First-principles data

formula; space group; system; theory; remark; energy of formation [eV per atom]
tetragonal CdZn4O5; I-4; -; r2SCAN; -; -1.5
half-Heusler HfRuSb; -; -; r2SCAN; -; -0.6
scheelite-type YAsO4; I41/a; -; HSE06; -; -2.5
monoclinic TiMo3W2PtAl; Pm; -; MACE-MPA-0 (machine-learned potential); -; -0.2
orthorhombic Mg2NiS3O; Amm2; -; BEEF-vdW; -; -1.1
rhombohedral CoNi2Cu5; R3m; -; PBEsol; -; 0.0
monoclinic WAlO4; P2_1/c; -; PBEsol; -; -2.4
PtGeS2Se; C2/m; -; rVV10; -; -0.4
YRhZnCd3; R3m; -; SOGGA; -; -0.2
monoclinic Pb3TiO5; P2_1; -; r2SCAN; -; -1.9
AgPd4Sn; F-43m; -; PET-OMat-S (machine-learned potential); -; -0.1
Hf2IrAl3; P63/mmc; -; LDA; doubtful: it includes the strain energy of another functional's geometry; -0.7
monoclinic V2Pd5; C2/c; -; SevenNet-0 (machine-learned potential); -; -0.3
monoclinic HfTaTi2Se8; C2/m; two-dimensional structure, 1 layer; SOGGA; doubtful: it includes the strain energy of another functional's geometry; -1.0
orthorhombic Mo2WPt6Cu3; Cmmm; -; rev-vdW-DF2; doubtful: it includes the strain energy of another functional's geometry; -0.3
tetragonal Y2SiSe; I4_1/amd; -; MACE-MPA-0 (machine-learned potential); -; -1.3
tetragonal Ta2NbCo2Cu; I4/mmm; -; MACE-MPA-0 (machine-learned potential); -; 0.0
SiGeBi6O14; C2; -; r2SCAN; -; -1.5
monoclinic Pt2SSe3; Pm; -; vdW-DF2; doubtful: it includes the strain energy of another functional's geometry; -0.2
Pt6Ga8Ge; R-3; -; PBEsol; -; -0.6
Cs2Hg3Sn2S8; P-1; -; MACE-MPA-0 (machine-learned potential); doubtful: it relaxed to a cell whose proportions differ from the given one's by over 8%; -0.5
triclinic AlGa3PAs2Sb; P1; -; SCAN; doubtful: it includes the strain energy of another functional's geometry; -0.4
tetragonal KLi2SbSe4; I-42m; -; PBEsol; -; -0.8
tetragonal LaNiCuAl2; P4/nmm; -; r2SCAN; -; -0.5
monoclinic OsBiSe; P2_1/c; -; optPBE-vdW; doubtful: it includes the strain energy of another functional's geometry; 0.1
orthorhombic SrGaBi; Pnma; -; HSE06; doubtful: it includes the strain energy of another functional's geometry; -0.6
monoclinic TaNb5B8; C2; -; r2SCAN+rVV10; doubtful: it includes the strain energy of another functional's geometry; -0.9
Ag3BiTe4; Pmn21; -; r2SCAN; -; 0.0
GaAl2N2P; Cm; -; PET-OMAD-S (machine-learned potential); -; -0.7
tetragonal Co4Pt4Ni; I4/mmm; -; GAM; -; -0.1
rhombohedral Ag2Cu5; R-3m; -; PBEsol; -; 0.1
TlSe-type KInS2; I4/mcm; -; PBEsol; -; -0.9